Within r2SCAN + one-dimensional multiphonon theory with HSE06 coupling, Oᵢ in aluminum nitride (net spin 1 μB at charge -1 and 0 μB at charge -2, in a metastable form at charge -2) (remark: one charge is never the lowest (negative U); one vibration describes it poorly; depends on where the coupling is taken; such values missed their lab check badly, and real capture can be far faster) is found to have a σ_n (direct multiphonon, 300 K, q = -1) of 7.6e-18 cm².